DFT results

| compound | space group | system | theory | remark | result |
|---|---|---|---|---|---|
| Si-Si cleavage step in aqueous HF₂⁻ etching of the silicon beneath the native oxide (modeled with the Si(OSiH₃)(SiH₃)₂-SiH₃ cluster) | - | explicit solvation by 3 extra waters, 1 molar etchant, direct channel, not via an adduct | LC-ωPBE-D3(BJ)/SMD//B3LYP-D4 | this method missed its lab check | Gibbs energy of the reactant complex relative to the separated reactants (25 °C) 33.8 kJ/mol; Gibbs energy of the first transition state relative to the separated reactants (Si-F forms, Si-Si breaks and H transfer, 25 °C) 120.6 kJ/mol; Gibbs energy of the intermediate relative to the separated reactants (with the bond broken and a new group on the center, 25 °C) 97.8 kJ/mol; Gibbs energy of the product complex relative to the separated reactants (25 °C) -67.3 kJ/mol |
| beta-Si₃N₄ | - | Ti–H defect pair (Ti_Si–Hᵢ), charge -2, spin 1/2, about Cs symmetry, nucleus: Si with 4 N at 1.63 to 1.76 Å, 3.02 Å from the atom with the most spin, mean of 2 alike | DD-PBE0 on HSE06 geometries | the isotropic part lacks core polarization | isotropic ²⁹Si hyperfine coupling a -1.63 MHz; axial ²⁹Si hyperfine coupling b (A∥ = a + 2b) 0.65 MHz |
| uncovered (110) face of tungsten | - | C atom (bonded to 2 O and C, and to W of the surface) of intact adsorbed acetic acid, surface concentration Γ = 0.88 nm⁻² | RPBE ΔSCF on r²SCAN+rVV10 geometries | its lab check passed, but had no case like this; at best metastable, as a reacted form is lower | core-level C 1s binding energy (from the Fermi level, calibrated to one measured line) 286.49 eV |
| bare MgO(100) | - | reaction Mg(hfac)2* + 2 H* (on O) → Mg vacancy holding 2 H + Mg(hfac)2(g) at a top Mg atom (originally bonded to 5 O), 1.41 nm² cell | HSE06-D3(BJ)//r²SCAN+rVV10 | not checked against measurements; a state may be metastable; crowded by its periodic images | desorption energy of the etch product 3.38 eV |
| cubic InP | #216 | In-site Sb (Sb_In), defect charge +1, spin moment 1 μ_B, phonon-electron scattering not included | HSE06 (partly with r²SCAN force constants) + T-matrix and Boltzmann transport | the same calculation in r2SCAN missed its lab check on dopants that give free carriers; the defect's scattering is probably a little low; leaves out scattering by the defect's spin or reorientation; from a small supercell, whose images affect the defect strongly | threshold defect concentration (lowering the lattice thermal conductivity at 300 K by 10%) 5.8e+17 cm⁻³; threshold defect concentration (lowering the lattice thermal conductivity at 300 K by 50%) 2e+19 cm⁻³ |
| PhEt adsorbed on Mo(110) | - | PhEt: ethylbenzene | detailed balance with unit sticking on optB88-vdW//rev-vdW-DF2 | the same calculation in rev-vdW-DF2 missed its lab check on binding energies | log10 of the desorption rate constant in s⁻¹ (200 °C) -8.6; log10 of the desorption rate constant in s⁻¹ (300 °C) -3.9; log10 of the desorption rate constant in s⁻¹ (400 °C) -0.7 |
| a-InGaZnO₄ (low density, 5.53 g/cc) | - | O atom (bonded to 2 In, 1 Ga and 1 Zn at 1.85 to 2.39 Å), defect-free, melt-quenched sample 4 | HSE06 on r²SCAN geometries | such values missed their lab check; a learned potential made the glass | quadrupole coupling C_Q of ¹⁷O -3.45 MHz |
| NiAl intermetallic | #221 | freestanding 0.61 nm (110) film, 3 atomic layers thick, top surface covered by an ordered hydrogen overlayer at 8.6 atoms nm⁻² | PBEsol on rescaled r²SCAN geometries | not checked against measurements | adsorption energy per H atom (against ½ H2, negative if bound, without zero-point energy) -0.47 eV |
| non-crystalline In-Zn oxide of metal composition In:Zn = 2:1 | - | In atom (bonded to 4 O; 2.91 Å from the defect) at interstitial H (charge +1; as a hydroxyl; nearest metals Zn at 2.3 Å, In at 2.6 Å, In at 2.6 Å, Zn at 2.6 Å and In at 2.9 Å) | HSE06 on r²SCAN geometries | such values missed their lab check, which had only other elements; a learned potential made the glass | quadrupole coupling C_Q of ¹¹⁵In -201 MHz |
| (CH)_Se substitutional defect in an isolated InSe monolayer | - | - | rev-vdW-DF2 | - | most stable charge with Fermi level in mid gap -1 e |
| H-covered diamond(111) | - | reaction H(g) + H* → H2(g) (abstraction by a radical) at a surface C atom, 0.88 nm² supercell | transition-state theory on RPBE//r²SCAN+rVV10 | r2SCAN+rVV10 missed its lab check on barriers | log10 of the rate of crossing the barrier in s⁻¹ (from the gas at 1 Torr, per free site, 700 °C) 5.3; log10 of the rate of crossing the barrier in s⁻¹ (from the gas at 1 Torr, per free site, 900 °C) 5.4; log10 of the rate of crossing the barrier in s⁻¹ (from the gas at 1 Torr, per free site, 1100 °C) 5.4 |
| gaseous Bi(NH2)2⁺ | - | singlet, cation of: diamidobismuth | ωB97X-D3(BJ) | - | Hirshfeld charge on the Bi atom 0.94 e; Hirshfeld charge on each amido ligand 0.03 e |
| free-standing (011) slab of polar orthorhombic (Pca21) Hf₀.₅Zr₀.₅O₂ with 8 cation layers | - | polar c axis, alternating Hf/Zr planes, 2 × (O → 2 F) per 37 Å² surface cell on each side | r²SCAN+rVV10 | not checked against measurements | change from the bulk in the spacing between cation layers 7 and 8 (counted from the polarization's positive face) -0.7 % |
| β-Ga₂O₃ | #12 | O-site N (N_O), three-coordinate oxygen site bonded to two tetrahedral gallium atoms, defect charge -1, 1 × 10²⁰ defects per cm³, scattering by free carriers excluded, orientationally averaged | r²SCAN + T-matrix and Boltzmann transport | this method missed its lab check on dopants that give free carriers | lattice thermal conductivity at 300 K (with only the defect's mass change) 18.7 W/(m K) |
| non-crystalline Al₂SiO₅ | - | reaction Al-O + H2O → Al-OH + H-O of one molecule with one Al-O bond, one typical site with d(Al–O) = 1.87 Å, CN(attacked Al) = 5 O, CN(leaving O) = 4 Al, ∠Al–O–Al = 84°, 123° and 138° to this bond | r²SCAN+rVV10 | this method missed its lab check on reaction energies; a learned potential made the glass; other bonds change too; the search is unsure in glasses with a metal | free energy of reaction (each gas at 1 bar, 25 °C) 1.21 eV; free energy of reaction (each gas at 1 bar, 400 °C) 1.88 eV; free energy of reaction (each gas at 1 bar, 900 °C) 2.75 eV |
| polar orthorhombic (Pca21) HfO2 with Bi on 6.25% of the cation sites and compensating vacancies on 1.56% of the O sites | - | stress-free, one quasi-random Hf30Bi2O63 cell, single domain, axis 1 the long one and 3 along the polarization as counted from fluorite | DFT-r2SCAN | not checked against measurements | elastic constant C44 91 GPa; elastic constant C55 81 GPa; elastic constant C66 119 GPa |
| O vacancy near the interface of amorphous HfO₂ on single-layer WS₂ | - | 2.1 Å into the amorphous HfO2 from interface 1, total charge +1, reaction: H in the O vacancy → the vacancy + H on a nearby anion | r²SCAN+rVV10 | one path at one site in one model; the products have a lower arrangement; only H's modes are counted; not checked against measurements | zero-point correction to the forward barrier (with hydrogen) -0.059 eV; zero-point correction to the forward barrier (with deuterium) -0.042 eV; zero-point correction to the reverse barrier (with hydrogen) -0.163 eV; zero-point correction to the reverse barrier (with deuterium) -0.115 eV; zero-point correction to the reaction energy (with hydrogen) 0.104 eV; zero-point correction to the reaction energy (with deuterium) 0.073 eV |
| amorphous multicomponent oxide with In, Ga and Zn cations in a mole ratio of 2:1:2 | - | Ga atom (bonded to 4 O; 3.87 Å from the defect) at an O vacancy (charge 0; the missing O was bonded to 1 In, 1 Ga and 1 Zn; nearest metals Ga at 1.5 Å, Zn at 1.6 Å, In at 2.2 Å, Zn at 3.3 Å and Zn at 3.4 Å) | DFT-r2SCAN | not checked against measurements; a learned potential made the glass; with the core hole its sign may differ | initial-state Ga 1s binding-energy shift (relative to its element's mean in the defect-free film) 0.18 eV; initial-state Ga 1s binding-energy shift (relative to the same atom without the defect) 0.02 eV |
| crystalline silicon (Fd-3m) with 9.2×10²⁰ cm⁻³ of aluminum impurities occupying 1.85% of the lattice sites | - | neutral dopants arranged periodically, fixed undoped r2SCAN cell, without spin-orbit interaction | HSE06 on r²SCAN geometries | not checked against measurements | number of free holes per dopant 1; theoretical band gap of the undoped host 1.149 eV |
| Rh(111) with 4.0 F per nm² on its terrace | - | etch step *RhF2 + *F → RhF3(g) (the Rh is an adatom, and takes F from the terrace), 0.99 nm² cell | rev-vdW-DF2//r²SCAN+rVV10 | not checked against measurements; its electronic state is in doubt; r2SCAN+rVV10's magnetism here may be an artefact | activation barrier 0.40 eV; reverse barrier (from an intermediate) 0.11 eV |
| Se adatom defect in free-standing monolayer MoSe₂ (2H phase) | - | - | rev-vdW-DF2 | - | most stable charge with Fermi level in mid gap 0.00 e |
| L10 PdZn | #123 | - | DFT-r2SCAN | not checked against measurements | share of the Fermi surface area (open sheets) 52 %; share of the Fermi surface area (closed hole pockets) 46 %; share of the Fermi surface area (closed electron pockets) 2 % |
| reaction IrCp(CO)2(g) + 11/8 O2(g) → Ir(s) + 3/4 CpH(g) + 5/4 CO2(g) + 2 CO(g) + 1/4 H2O(g) | - | - | optB88-vdW//rev-vdW-DF2 | this method missed its lab check, putting depositions too far uphill | electronic reaction energy -4.60 eV; reaction free energy with each gas at 1 bar (200 °C) -5.92 eV; reaction free energy with each gas at 1 bar (300 °C) -6.18 eV; reaction free energy with each gas at 1 bar (400 °C) -6.44 eV |
| gas-phase ion-pair formation e⁻ + ZnEt(OtBu) → Zn(OtBu)⁻ + C2H5⁺ + e⁻ | - | - | ωB97M-V//ωB97X-D3(BJ) | not checked against measurements | thermochemical threshold energy at 0 K 9.27 eV |